| compound | symmetry | functional | result |
|---|---|---|---|
| Ti6CO2N3 | C2/m, monoclinic | DFT (r2SCAN) | width of the photon-energy range with hyperbolic dispersion 0.00 eV; absorptive part ε2 of the interband dielectric function averaged from 800 to 2500 nm 45 |
| Fr4AmO4 | C2/m | r²SCAN+rVV10 | magnetization M 0.56 μB per atom |
| C4H17MnN3O10S | P-1, triclinic | r²SCAN+U+rVV10 | mean Bader basin volume V_Bader of N 15.4 Å³; mean Bader basin volume V_Bader of H 2.7 Å³; mean Bader basin volume V_Bader of Mn 10.2 Å³; mean Bader basin volume V_Bader of C 8.7 Å³; mean Bader basin volume V_Bader of O 18.3 Å³; mean Bader basin volume V_Bader of S 3.6 Å³ |
| YAg2ScO4 | P-3m1, trigonal | hybrid DFT (HSE06) | calculated minimum direct energy gap 4.27 eV; bandgap calculated with spin–orbit coupling (SOC) 3.67 eV |
| HfCo2Ga3 | P6/mmm, hexagonal | DFT (r2SCAN) | absolute value of the spin moment μS at the Co site (SOC included) 0.53 Bohr magnetons |
| LiCrMo2O8 | P-1 | r²SCAN+U | shear modulus 32.1 GPa; Young's modulus E 82.0 GPa; Poisson ratio (ν) 0.28; volumetric mass density 4.03 g/cm^3; bulk modulus (K) 47.6 GPa; universal elastic anisotropy (AU) 2.5 |
| Li2DySbS4 | P2/m, monoclinic | DFT (r2SCAN) | effective electron mass in the b direction 0.22 m₀; electron effective mass along the c axis 0.51 m₀; conduction-band effective mass along the bc-plane normal 7.5 m₀ |
| Fe3Co5 | Im-3m, cubic | DFT (r2SCAN) | shortest Co–Co distance 2.45 Å; nearest-neighbour bond length d(Fe–Co) 2.45 Å |